Computed values

Cs2Cd2Br3Cl3 in R-3m (1 + 1 superlattice) was studied in PET-MAD-S 1.6 (machine-learned potential), where its bulk modulus equals 30 GPa.

Within PBE, Ag₂Cu₂NiPdSn₂ in Pm, #6 (1 + 1 superlattice) is found to have a density of states within about 0.4 eV of the Fermi level of 0.390 states/eV per atom.

TiGaAl₂Sb₄ in P4̄m2, #115 was studied in PBE, where its magnetic moment equals 0.12 μB/atom.

TiVMo in Imma, #74 was studied in WC, where its density of states within about 0.4 eV of the Fermi level equals 0.988 states/eV per atom.

An ultrathin sheet of InS (two layers, turned 180°, S over S) was studied in PBE+D3(BJ), where its binding energy of the two layers equals 0.180 J/m².

Within PET-MAD-S 1.6+D3(BJ) (machine-learned potential), an ultrathin sheet of ordered In₀.₅Ga₀.₅S (two layers, parallel, S over a hollow) is found to have a binding energy of the two layers of 0.302 J/m².

An ultrathin sheet of Bi₂Se₂Te was studied in r2SCAN, where its electron affinity equals 4.68 eV.

Within PBE, ordered Ge₀.₅Si₀.₅O₂ in P2₁, #4 (remark: doubtful: it includes the strain energy of another functional's geometry) is found to have a formation energy of -2.16 eV/atom.

Within GFN1-xTB (tight binding), SiGe in Pmma (2 + 2 superlattice) is found to have a volume of 23.1 Å³/atom.

InGaSeS in P21 (2 + 2 superlattice) was studied in PBEsol, where its hole mass (harmonic mean over directions) equals 0.424 m_e.

In2AlGaO6 in P-3m1 (2 + 2 superlattice) was studied in HSE06@PBE, where its calculated band gap equals 3.33 eV.

Cd₂Hg₂S₂TeSe in Pm, #6 (1 + 1 superlattice) was studied in PET-MAD-S 1.6 (machine-learned potential), where its volume equals 28.9 Å³/atom.